At the LAK on r²SCAN geometries level, an O atom (of a hydroxyl; neighbours Zn at 2.05 Å (which has 4 O), In at 2.23 Å (6 O), In at 2.27 Å (4 O); H at 0.974 Å; 0.97 Å from the defect) at interstitial H (charge -1; as a hydroxyl; nearest metals In at 2.6 Å, Zn at 2.7 Å, In at 2.7 Å, Zn at 2.9 Å and Zn at 2.9 Å) in indium zinc oxide (amorphous, 1 In per 3 Zn) (remark: such values missed their lab check; a learned potential made the glass; it may ionize in a larger cell; metals trap two of the electrons, and in HSE06 such forms are almost never as stable as charge +1; includes a lasting rearrangement of the glass) shows a nuclear quadrupole coupling constant C_Q of ¹⁷O of -6.17 MHz and a ηQ of 0.19.
At the RPBE on r²SCAN geometries level, Os migration by the vacancy mechanism in Mo [Im-3m] (on Mo's site, paired with a vacancy of Mo) (remark: the same calculation in r2SCAN missed its lab check on differences between solutes) shows an activation energy of diffusion with equilibrium vacancies of 3.61 eV and an activation energy of diffusion at a fixed vacancy concentration of 0.82 eV.
At the r²SCAN level, an O atom (bonded to 2 Ga and 1 Zn; 2.97 Å from the defect) at interstitial H (charge -1; as H on metal; nearest metals Ga at 1.6 Å, Ga at 2.1 Å, Ga at 2.5 Å, Ga at 3.0 Å and Ga at 3.7 Å) in gallium zinc oxide (amorphous, 5 Ga per 1 Zn) (remark: not checked against measurements; a learned potential made the glass; usually not the lowest form at this charge; includes a lasting rearrangement of the glass; without the cell's charged background, about 0.2 eV higher per unit of positive charge; with the core hole its sign may differ) shows an O 1s XPS binding energy shift (initial-state approximation) referenced to the mean of all O sites in the defect-free film of -0.21 eV and an initial-state contribution to the O 1s binding energy shift, referenced to the same atom with no defect present of -0.13 eV.
According to HSE06 ΔSCF on r²SCAN geometries, a Zn atom (neighbours O at 1.92, 1.96 and 1.97 Å; H at 1.87 Å; nearest metal In at 2.96 Å; 1.87 Å from the defect) at an O vacancy holding one H (charge +1; as H on metal; the missing O was bonded to 2 In and 1 Zn; nearest metals In at 2.0 Å, Zn at 2.1 Å, In at 2.1 Å, Zn at 2.9 Å and Ga at 3.6 Å) in amorphous In-Ga-Zn oxide (In:Ga:Zn = 2:1:2) (remark: not checked against measurements; a learned potential made the glass; without the cell's charged background, about 0.2 eV higher per unit of positive charge) has a Zn 2p core-level shift (CLS) from the mean Zn binding energy in the pristine film of 0.70 eV.
According to r²SCAN-D4/SMD//B3LYP-D4, the Si-Si bond-breaking attack of HF2⁻(aq) on the Si(OH)3-SiH2F cluster model of silicon (3 extra explicit H2O, [etchant] = 1 M, associative pathway) (remark: this method missed its lab check) has a Gibbs free energy of activation ΔG‡ at 25 °C for the greatest climb from the reactants or any previously reached minimum of 53.9 kJ/mol and a per-bond log10 TST rate (rate in s⁻¹) for 1 M etchant at T = 25 °C of 3.4.
At the BEEF-vdW on rev-vdW-DF2 geometries level, an ordered monolayer of the phosphonic acid C10H6F17O3P (R-PO(OH)2 → RPO3H* + ½ H2, R = 1H,1H,2H,2H-perfluorodecyl) on bare (0001)-oriented rhenium surface (3.81 × 10¹⁴ molecules/cm², 1 per cell) (remark: not checked against measurements) shows an energy change per molecule on reaction of the gas with the uncoated surface (negative if energy is released) of -2.33 eV and a work function of the unfunctionalized surface of 5.24 eV.
According to r²SCAN, an O atom (bonded to 4 Zn at 1.94 to 2.00 Å) (the 3rd highest in coupling of 3 such) in indium zinc oxide (amorphous, 1 In per 5 Zn) (non-defective cell, melt-quench realization 3) (remark: such values missed their lab check; a learned potential made the glass) has a nuclear quadrupole coupling constant C_Q of ¹⁷O of 1.47 MHz and a ηQ of 0.58.
At the r²SCAN level, P42/nmc HfO2 containing 3.12 cation% Al, 3.12 cation% Y and compensating vacancies on 1.56% of O sites (zero pressure, one Hf30AlYO63 SQS) (remark: not checked against measurements; the tetragonal cell is distorted, and is tetragonal only on average) shows a minimum pseudocubic lattice parameter of 5.078 angstrom, an intermediate edge length of the pseudocubic cell of 5.087 angstrom and a maximum pseudocubic lattice parameter of 5.205 angstrom.
According to PBEsol, diffusion of the pair of substitutional Ge and a vacancy on Si sites along the Σ13 (510)[001] symmetric tilt grain boundary in diamond-cubic Si (net charge 0 e) (remark: not checked against measurements) has a migration energy along [001] of 1.76 eV, a migration energy along [1-50] of 1.98 eV, a lowest-direction migration energy relative to bulk of 1.41 eV and a migration barrier in the easiest direction minus the bulk's, plus the segregation energy of 0.08 eV.
According to PBEsol (partly with r²SCAN force constants) + T-matrix and Boltzmann transport, a Na dopant on a C site (Na_C) in 3C-SiC (BTE-RTA, T = 300 K, n_def = 1×10²⁰ cm⁻³, defect charge +2, spin moment 1 μB, off-site Na, scattering by free carriers excluded) (remark: the same calculation in r2SCAN missed its lab check on dopants that give free carriers; the defect's scattering is probably a little low; leaves out scattering by the defect's spin or reorientation; from a small supercell, whose images affect the defect strongly; rough, as an atom is too loosely held to be harmonic) has a frequency below which phonons contribute 50% of κL of 2.2 THz and a Λph at 50% cumulative κph of 1300 nm.
According to r²SCAN, a Zn atom (bonded to 4 O; 2.39 Å from the defect) at interstitial H (charge +1; as a hydroxyl; nearest metals Zn at 2.4 Å, Ga at 2.6 Å, In at 2.7 Å, Ga at 2.9 Å and Ga at 3.3 Å) in amorphous In-Ga-Zn oxide (In:Ga:Zn = 1:4:1) (remark: such values missed their lab check; a learned potential made the glass) has a ⁶⁷Zn NQCC (C_Q) of 18.0 MHz and a ηQ of 0.84.
At the r²SCAN+rVV10 level, a shorted capacitor of polar (Pca21) HfO2 (111) between Ru(0001) electrodes (6 cation planes thick, hcp Ru strained to fit the film, abrupt single-domain model, polarization counted from cubic fluorite, with 1 O removed for each outermost cation at its top interface, polarized away from the top interface) (remark: not checked against measurements) shows an out-of-plane polarization ratio P_mid-film/P_bulk of 115 %.
According to ωB97M-V/SMD//B3LYP-D4, the aqueous cleavage of the Si-Si bond of SiH(OSiH3)2-SiH3 (a cluster model of silicon's native oxide) by OH⁻ (3 further explicit waters, etchant at 1 mol/L, associative path) (remark: this method missed its lab check) has an activation free energy ΔG‡ from the isolated reactants to TS1 at 25 °C (H transfer with formation of the Si-O bond) of 35.7 kJ/mol.
According to HSE06, a B dopant on a Ga site adjacent to an As-on-Ga antisite (B_Ga–As_Ga) in ZB GaAs (minimum-energy configuration at every charge state) has a lowest principal value of the elastic dipole tensor for q = +1, EF = E_VBM (positive = expansive) of -9.3 eV, an elastic dipole P_mid (intermediate eigenvalue, positive for outward expansion of the crystal), charge +1, EF = VBM of -7.9 eV and a highest principal component of the elastic dipole tensor, P_max (charge state +1, Fermi level at the valence band maximum, positive for expansion of the host) of -2.8 eV.
According to RPBE//rev-vdW-DF2, the reaction Pt(CH3)3Cp(g) + 23 H2O2(g) → Pt(s) + 8 CO2(g) + 30 H2O(g) (remark: this method missed its lab check, putting depositions too far uphill) has a reaction energy without zero-point or thermal corrections of -74.24 eV, a reaction free energy ΔG(T = 200 °C, pi = 1 bar for each gas) of -83.45 eV, a reaction free energy ΔG(T = 300 °C, pi = 1 bar for each gas) of -85.28 eV and a reaction free energy ΔG(T = 400 °C, pi = 1 bar for each gas) of -87.05 eV.
At the ωB97M-V/SMD//B3LYP-D4 level, the cleavage of the Ge–O bond by aqueous HF2⁻ in the Ge(SiH3)3-OH cluster model of SiGe (3 extra explicit H2O, [etchant] = 1 M, associative pathway) (remark: this method missed its lab check; the change with temperature is unreliable) shows a Gibbs free energy of activation ΔG‡ at 80 °C for the greatest climb from the reactants or any previously reached minimum of 55.6 kJ/mol and a per-bond log10 TST rate (rate in s⁻¹) for 1 M etchant at T = 80 °C of 4.6.
According to HSE06, a Ga vacancy near the Al2O3/Ga-terminated GaAs(001) interface (0.1 Å into the GaAs from interface 1, the upper cation-terminated (001) face of GaAs against Al2O3, site bonded to 2 As + 3 O) (remark: one site in one model; shallow levels aren't counted; includes a wider rearrangement of the stack; the defect moves or rebonds away from this site) has a stable charge state q at EF = EV (GaAs) of 1 e and a most stable defect charge when the Fermi energy is at the bottom of the GaAs conduction band of -3 e.
At the transition-state theory with Eckart tunneling on PBE0-D3(BJ)//ωB97X-D3(BJ) level, the ligand-exchange pathway from Sn(CH3)4 + BH3 to SnH(CH3)3 + BH2CH3 in the gas phase (remark: not checked against measurements) shows a log10 of the high-pressure-limit rate constant (cm³ molecule⁻¹ s⁻¹) at 100 °C of -14.0, a log10 of the high-pressure-limit rate constant (cm³ molecule⁻¹ s⁻¹) at 200 °C of -13.7, a log10 of the high-pressure-limit rate constant (cm³ molecule⁻¹ s⁻¹) at 300 °C of -13.4 and a log10 of the high-pressure-limit rate constant (cm³ molecule⁻¹ s⁻¹) at 400 °C of -13.3.
According to PBEsol with a finer k-mesh on r²SCAN+rVV10 geometries, a shorted capacitor of polar (Pca21) HfO2 (001) between Ti-ended TiC(111) electrodes (8 cation planes thick, rock-salt TiC strained to fit the film, abrupt single-domain model, polarization counted from cubic fluorite) (remark: the same calculation in r2SCAN+rVV10 missed its lab check; includes any change in the interface's bonding) has a ΔφBn on switching P from pointing toward the electrode to pointing away from it of 0.45 eV.
At the r²SCAN level, a Ga atom (bonded to 4 O; 3.93 Å from the defect) at an O vacancy with one H 6.0 Å away (charge -1; as H on metal; the missing O was bonded to 1 In and 2 Ga; the metals nearest to the vacant site are In at 2.0 Å, Zn at 2.3 Å, Ga at 2.5 Å, Ga at 3.0 Å and In at 3.1 Å) in amorphous 2:3:1 indium-gallium-zinc oxide (remark: such values missed their lab check; a learned potential made the glass; it may ionize in a larger cell; metals trap two of the electrons, and in HSE06 such forms are almost never as stable as charge +1) shows a C_Q (e²qQ/h) of ⁷¹Ga of 12.5 MHz and a ηQ of 0.63.
According to r²SCAN, a Zn atom (neighbours O at 1.96, 2.00 and 2.01 Å; H at 1.60 Å; nearest metal Zn at 2.73 Å; 1.6 Å from the defect) at an O vacancy holding one H (charge -1; as H on metal; the missing O was bonded to 1 Ga and 2 Zn; nearest metals Zn at 1.6 Å, Ga at 1.7 Å, Zn at 2.1 Å, Zn at 3.2 Å and Ga at 3.3 Å) in amorphous 1:1:2 indium-gallium-zinc oxide (remark: such values missed their lab check; a learned potential made the glass; it may ionize in a larger cell; metals trap two of the electrons, and in HSE06 such forms are almost never as stable as charge +1) has a ⁶⁷Zn NQCC (C_Q) of -19.3 MHz and a ηQ of 0.66.
According to HSE06 at r²SCAN's lattice, a N dopant on an O site adjacent to a N dopant on an O site (N_O–N_O) in rhombohedral LaAlO3 (charge +2, C1 symmetry, local vibrational mode: the only one, mainly a stretch of N-N) (remark: its lab check passed, but had no case like this) has a harmonic vibrational frequency of 1510 1/cm.
At the PBEsol ΔSCF on r²SCAN+rVV10 geometries level, a surface Ga atom (bonded to 3 O, and to O of the adsorbate; 0.1 Å below the adsorbate-free surface's top heavy atom; Ga-O 1.81 to 1.87 Å, Ga-adsorbate O 1.89 Å) beside reacted HCOOH (split into CHO2 (on Ga) and H (on O)) on beta-Ga2O3 (010) (clean surface) (at a coverage of 0.73/nm²) (remark: its lab check passed, but had no case like this; the surface is metastable, as it has a lower form; other products may be lower) shows a Ga 2p3/2 core-level shift with respect to the substrate line of 0.84 eV.
According to rev-vdW-DF2, SiHI2* on Si-terminated NiSi2(111) precovered by CH2CHCH2* at 5.2 nm⁻² (1.15 nm² of surface per periodic cell) (remark: this method missed its lab check on clean surfaces; the layer rearranges into a higher form than its reference, and a lower one may exist; the layer has a lower arrangement that the search missed; the search may have missed a lower arrangement of the layer) has a ΔE_form with HI, SiH4 and H2 gases as the energy reference of -1.12 eV and an adsorption energy relative to that on the clean surface (positive = destabilized) of 1.35 eV.
At the rev-vdW-DF2 level, Ir(acac)3(ads) → Ir(acac)2(ads) + acac(ads) on acac-precovered Ir(211) (1.1 acac/nm²) (1.82 nm² cell, acac: acetylacetonate) (remark: DFT didn't follow the whole path) shows a dTS(Ir-O), breaking bond of 2.05 angstrom, a magnitude of the TS imaginary frequency with the slab atoms held fixed of 33 1/cm, a net Bader charge of the adsorbate at the transition state of -0.17 e and a ΔZPE‡ (forward) of -0.05 eV.
At the rev-vdW-DF2 level, a 5-layer stack of InSe in AbbA CaaC AbbA BccB CaaC stacking (stacking listed bottom to top, anions in uppercase) (remark: not checked against measurements) shows a VBM relative to the vacuum level above of -5.593 eV and a CBM vs. vacuum (top surface) of -5.070 eV.
At the r²SCAN on HSE06 geometries level, a Ti dopant on an Al site adjacent to a Li dopant on an Al site (Ti_Al–Li_Al) in wurtzite AlN [P63mc, no. 186] (charge -2, spin 1/2, about Cs symmetry, nucleus: N with 2 Al at 1.82 Å, 1 Ti at 1.86 Å and 1 Li at 2.08 Å, 1.86 Å from the atom with the most spin) shows an e²Qq/h (¹⁴N) of -0.83 MHz and a site spin magnetisation (Voronoi-cell integration) of -0.022 electrons.
According to rev-vdW-DF2//r²SCAN+rVV10, the etch step (*O)2SiF2 + CF3(g) → (*O)SiF2(CF3) + *O• (CF3• breaking the Si-O back bond, from the Si side) on a-SiO2 surface at a coverage of 4.1 F nm⁻² (site with one Si having initial d(Si–F) = 1.56, 1.58 Å and d(Si–O) = 1.60, 1.61 Å, breaking the 1.61 Å bond, cell area 1.45 nm²) (remark: not checked against measurements; one patch of a glass that a learned potential made; one site of one small amorphous model; the surface is metastable, as it has a lower form) has a reactant adsorption energy (negative if bound) of -0.25 eV.
According to r²SCAN, InGaZnO4 (space group R3m) doped with 1.4×10²¹ cm⁻³ S on 2.78% of the O sites (crystal with Ga and Zn in separate layers, periodic array of neutral dopants, site beside 1 Ga and 3 Zn, at the undoped r2SCAN lattice, a competing form, moved to the site beside 1 Zn and 3 In, site symmetry m) (remark: not checked against measurements) has an energy relative to the preferred form with site symmetry m of 0.23 eV, an avg. NN bond length at the S atom of 2.372 angstrom, a shortest nearest-neighbour bond length at the sulfur atom of 2.167 angstrom, a maximum nearest-neighbor (NN) distance d_max of S of 2.441 angstrom and a shift of S away from its nominal lattice site of 0.22 angstrom.
At the LAK on r²SCAN geometries level, an In atom (bonded to 6 O; 3.57 Å from the defect) at an O vacancy with one H 2.7 Å away (charge -1; as H on metal; the missing O was bonded to 1 In and 3 Zn; the metals nearest to the vacant site are Zn at 1.6 Å, Zn at 1.8 Å, In at 2.0 Å, Zn at 2.2 Å and Zn at 3.1 Å) in amorphous 5:1:6 indium-gallium-zinc oxide (remark: such values missed their lab check, which had only other elements; a learned potential made the glass; it may ionize in a larger cell; metals trap two of the electrons, and in HSE06 such forms are almost never as stable as charge +1) shows an indium-115 quadrupolar coupling C_Q of 144 MHz.
According to r²SCAN, α-Ga2O3 (R-3c) with Ti on 1.56% of the Ga sites (6.5×10²⁰ cm⁻³) (periodic array of neutral dopants, at the undoped r2SCAN lattice, site symmetry 1) (remark: not checked against measurements; another form is close in energy, and other methods may prefer it) has an avg. NN bond length at the Ti atom of 2.043 angstrom, a shortest nearest-neighbour bond length at the titanium atom of 1.935 angstrom, a maximum nearest-neighbor (NN) distance d_max of Ti of 2.109 angstrom, a shift of Ti away from its nominal lattice site of 0.04 angstrom, a total magnetization per dopant atom of 1 Bohr magnetons and a mean bond distance between the atom to be replaced and its first neighbours in the perfect host crystal of 1.999 angstrom.
At the r²SCAN level, an extra Cl atom in amorphous Ru70Ta30 (in one cell, at the most stable site, with nearby atoms Ru 2.34, Ru 2.38, Ta 2.46, Ta 2.49, Ru 2.84 Å away) (remark: a learned potential made the glass) shows an atoms-in-molecules (AIM) net charge on the Cl atom of -0.71 e, a partial atomic volume Ω_Cl (rough estimate) of 17.7 Å^3 and a max. host atom displacement (Ru moves most) of 1.31 angstrom.